We ran PBEsol on r²SCAN geometries on diffusion of interstitial cobalt in zirconium in P6₃/mmc, No. 194 (remark: the same calculation in r2SCAN missed its lab check; a lower path may be missing) and found that its energy of the highest saddle above the substitutional guest is 0.00 eV.

When diffusion of interstitial copper in hafnium in P6₃/mmc, No. 194 is calculated with r²SCAN (remark: this method missed its lab check; a lower path may be missing), the energy of the highest saddle above the substitutional guest is 1.94 eV.